{"compound": "low-density amorphous InGaZnO4 (4.75 g/cm³)", "system": "O atom (bonded to 2 Ga and 1 Zn; 3.44 Å from the defect) at interstitial H (charge -1; as H on metal; nearest metals In at 1.7 Å, Zn at 3.2 Å, Ga at 3.4 Å, Ga at 3.7 Å and Zn at 3.8 Å)", "method": "DFT (r2SCAN)", "remark": "such values missed their lab check; a learned potential made the glass; usually not the lowest form at this charge", "nuclear quadrupole coupling constant C_Q of ¹⁷O [MHz]": 4.48, "quadrupolar asymmetry parameter η_Q": 0.29}